Computed values

[DD-RSH-CAM] Al3InP4 (P-43m, no. 215), Al-site Sr (Sr_Al), alloy with an ordered atomic arrangement (remark: this method missed its lab check on levels): zero-phonon line energy E_ZPL for capture of an electron by the defect with charge 0 = 1.78 eV, lattice reorganization energy λ (e⁻ capture, initial q = 0) = 0.25 eV, average phonon energy ⟨ħω⟩ for electron trapping at a defect of charge 0 = 33 meV, classical barrier height E_b for radiationless electron capture at defect charge 0 = 2.35 eV, luminescence band maximum for radiative capture of an electron by the defect with charge 0 = 1.53 eV, photoluminescence linewidth at 300 K for recombination of a conduction-band electron with the defect in charge state 0 = 0.28 eV